1. substitutional Ru on Mo sites at the (112)[1-10] symmetric tilt grain boundary of C11b-MoSi2, segregation site: most compressed Mo, boundary area per solute atom = 0.82 nm²: r2SCAN (remark: not checked against measurements) segregation energy E_seg (zero: solute substituting in bulk MoSi2, negative: bound) -0.44 eV
2. gas-phase dissociative ionization e⁻ + SiMeF2 → SiF2⁺ + CH3 + 2 e⁻: CCSD(T)//ωB97X-D3(BJ) (remark: not checked against measurements) thermodynamic threshold (T = 0 K) 12.52 eV
3. hydroxylated monoclinic ZrO2(-111) surface (4.5 bridging OH/nm²), N atom (in C9H17N2Zr; bonded to 2 C and Zr, and to Zr of the surface; one of 2 alike) of the adsorbed product of the step O-H* + ZrCp(NMe2)3 → O-Zr(C5H5)(NMe2)2* + HNMe2, 0.75 nm⁻² coverage: PBEsol ΔSCF on r²SCAN+rVV10 geometries (remark: not checked against measurements; the product may have lower forms) N 1s binding energy shift with respect to N bound to 2 C and one Zr in gas-phase CpZr(NMe2)3 -0.32 eV
4. InGaZnO4 (space group P2/m), substitutional vanadium on the Ga site, ordered cations, spin moment of 1 μB in the +1 charge state and 2 μB in the 0 charge state: DD-r²SCAN (+/0) defect level above the top of the valence band 2.82 eV, (+/0) defect level below the bottom of the conduction band 1.26 eV